{"compound": "TlCoF6", "space_group": "R-3", "system": "Ir substituting for Co, 1 in 4", "method": "DFT-PBEsol", "substitution energy [eV]": 1.0}
{"compound": "NiAs-type TiSe", "space_group": "P63/mmc", "system": "Al substituting for Ti, 1 in 18", "method": "DFT-PBEsol", "substitution energy [eV]": 2.6}
{"compound": "ZrY2CaP4", "space_group": "P2/m, no. 10", "system": "Sc_Zr defect, on 1 of 4 sublattice sites", "method": "DFT (r2SCAN)", "substitution energy [eV]": 0.2}
{"compound": "CaAgZn4", "space_group": "F-43m", "system": "Sc substituting for Ca, 1 in 4", "method": "r²SCAN+SOC", "remark": "doubtful", "substitution energy [eV]": -0.2}
{"compound": "Ga2Ca2O5", "space_group": "Ima2, no. 46", "system": "Hf_Ga defect (4-fold site), on 1 of 8 sublattice sites", "method": "DFT (r2SCAN)", "remark": "doubtful", "substitution energy [eV]": -1.3}
{"compound": "AlLaGe", "space_group": "P6_3/mmc, no. 194", "system": "Hf_La defect (site 1 of 2), on 1 of 12 sublattice sites", "method": "hybrid DFT (HSE06)", "substitution energy [eV]": 2.4}
{"compound": "Ba2Au2SnAs", "space_group": "P-6m2", "system": "Ge substituting for As, 1 in 4", "method": "r²SCAN+SOC", "remark": "doubtful: it includes the strain energy of another functional's geometry", "substitution energy [eV]": 1.1}
{"compound": "Al2La3I2", "space_group": "P-1, no. 2", "system": "Si_Al defect (3-fold site), on 1 of 8 sublattice sites", "method": "DFT-PBEsol", "substitution energy [eV]": -0.8}
{"compound": "Zn4Cu3PdLa2", "space_group": "P-4m2, no. 115", "system": "Au_Cu defect (5-fold site), on 1 of 12 sublattice sites", "method": "hybrid DFT (HSE06)", "remark": "doubtful: it relaxed to a cell whose proportions differ from the given one's by over 8%", "substitution energy [eV]": -0.9}
{"compound": "fluorite-type CoSi2", "system": "Be_Si defect, on 1 of 32 sublattice sites", "method": "r²SCAN+rVV10", "remark": "doubtful", "substitution energy [eV]": 1.2}
{"compound": "In3NSb2", "space_group": "I-4m2", "system": "Cd substituting for In (next to 4 Sb), 1 in 15", "method": "hybrid DFT (HSE06)", "substitution energy [eV]": 0.5}
{"compound": "W2NbS3Te3", "space_group": "Cm, no. 8", "system": "As_S defect (site 2 of 3), on 1 of 9 sublattice sites", "method": "r²SCAN+rVV10+SOC", "remark": "doubtful: it includes the strain energy of another functional's geometry", "substitution energy [eV]": 1.8}
{"compound": "In4Sb3Se", "space_group": "I-42m, no. 121", "system": "Bi_Sb defect (site 2 of 2), on 1 of 12 sublattice sites", "method": "hybrid DFT (HSE06)", "substitution energy [eV]": 0.3}
{"compound": "In3Ga3As4Sb2", "space_group": "Pm", "system": "Se substituting for As (site 4 of 4), 1 in 8", "method": "r²SCAN+SOC", "remark": "doubtful: it includes the strain energy of another functional's geometry", "substitution energy [eV]": 0.1}
{"compound": "Al6C3N2", "space_group": "R-3m, no. 166", "system": "Pb_Al defect (next to 3 C), on 1 of 18 sublattice sites", "method": "hybrid DFT (HSE06)", "remark": "doubtful: it includes the strain energy of another functional's geometry", "substitution energy [eV]": 5.5}
{"compound": "AlCu3Te4", "space_group": "P-43m, no. 215", "system": "Sn_Al defect, on 1 of 4 sublattice sites", "method": "rVV10", "remark": "doubtful: it includes the strain energy of another functional's geometry", "substitution energy [eV]": 1.2}
{"compound": "CuYMg4", "space_group": "Cmmm, no. 65", "system": "Ca_Mg defect (site 6 of 6), on 1 of 32 sublattice sites", "method": "r²SCAN+rVV10", "remark": "doubtful: it includes the strain energy of another functional's geometry", "substitution energy [eV]": 0.4}
{"compound": "CuAl2O4", "space_group": "I41/amd", "system": "Se substituting for Cu, 1 in 4", "method": "MACE-MPA-0 (machine-learned potential)", "substitution energy [eV]": 2.7}
{"compound": "double perovskite La2MgGeO6", "system": "K_La defect, on 1 of 6 sublattice sites", "method": "rev-vdW-DF2", "remark": "doubtful: it includes the strain energy of another functional's geometry", "substitution energy [eV]": 8.3}
{"compound": "InGa2TeSe2", "space_group": "P1", "system": "I substituting for Se (site 4 of 4), 1 in 12", "method": "PBEsol+D3(BJ)", "remark": "doubtful: it includes the strain energy of another functional's geometry", "substitution energy [eV]": 0.7}
{"compound": "L12 Ni3Sn", "space_group": "Pm-3m", "system": "Pb substituting for Sn, 1 in 8", "method": "LAK", "remark": "doubtful: it includes the strain energy of another functional's geometry", "substitution energy [eV]": 1.3}
{"compound": "Sn2Cu4Sc3", "space_group": "P31m, no. 157", "system": "Fe_Cu defect (9-fold site), on 1 of 12 sublattice sites", "method": "N12", "remark": "doubtful: it includes the strain energy of another functional's geometry", "substitution energy [eV]": 1.1}
{"compound": "SbS", "space_group": "P-3m1, no. 164", "system": "Bi_Sb defect (site 2 of 3), on 1 of 18 sublattice sites", "method": "r²SCAN+D3(BJ)", "remark": "doubtful: the cells may differ in a second way, such as a distortion that only some of them made, so their differences needn't come from the stated change", "substitution energy [eV]": -0.6}
{"compound": "WTa6Ti", "space_group": "Pm-3, no. 200", "system": "Mo_W defect, on 1 of 4 sublattice sites", "method": "DFT-PBEsol", "substitution energy [eV]": 0.0}